DFT results

[DD-PBE0 on HSE06 geometries] periclase (MgO), Na_Mg-N_O pair, charge +3, spin 1/2, about C1 symmetry, nucleus: O with 6 Mg at 1.88 to 2.21 Å, 3.13 Å from the atom with the most spin: isotropic hyperfine parameter a for ¹⁷O = -0.99 MHz, ¹⁷O anisotropic HFCC A_aniso (A∥ = A_iso + 2A_aniso) = -0.91 MHz, ¹⁷O C_Q = 0.77 MHz, site spin magnetisation (Voronoi-cell integration) = 0.003 electrons
[r2SCAN] monoclinic HfO2 (P21/c), vacancy of O next to a vacancy of O, on the O site with 4 Hf neighbours at a mean 2.20 Å and the O site with 4 Hf neighbours at a mean 2.20 Å, net spin 0 μB at charge -2 and 1 μB at charge -3 (remark: the spin is unsure; one charge would lose its carrier to a band; the host also self-traps holes; such values missed their lab check): photoluminescence linewidth at 0 K for recombination of a valence-band hole with the defect in charge state -3 = 0.41 eV
[r2SCAN+rVV10] one Sc atom on free-standing monolayer 1H-WSe2 with two neighbouring empty Se columns, at the transition state for passing through: perpendicular distance from the mid-plane of the sheet = 0.46 angstrom, atoms-in-molecules (AIM) charge on Sc = 1.42 e, shortest Sc-W distance = 2.49 angstrom, shortest Sc-Se distance = 2.73 angstrom, distortion energy of the sheet = 1.22 eV
[HSE06//r2SCAN+rVV10] GaN(10-10), with one NH2 on each top Ga and one H on each top N, after adsorbing 6.1 HCl per nm², 0.99 nm² cell: valence band maximum of the slab's upper half relative to vacuum = -6.34 eV, CBM of the slab's upper half vs. vacuum = -3.27 eV